DFT results

Crystal	Space group	System	Functional	Result
Ba3ZnP2S	P4/mmm	(110) surface, 6.6 Å film	HSE06@PBE	CBM depth below vacuum 2.31 eV
lithium tetrachlorogallate (LiGaCl$_4$)	C2/m	-	PBE+D3(BJ)	mean layer spacing 5.812 Å
CoNi$_2$Si$_6$	P-3m1	neutral Si antisite on the Ni site (Si$_{\mathrm{Ni}}$), 36-atom cell	DFT (PBEsol)	average nearest-neighbor outward relaxation at the defect site 0.095 Å; maximum host-atom displacement 0.103 Å
C54 RuAl$_2$	-	Cd dopant on an Al site (Cd$_{\mathrm{Al}}$), 1 in 16	DFT (PBEsol)	substitution energy E$_{sub}$ 2.25 eV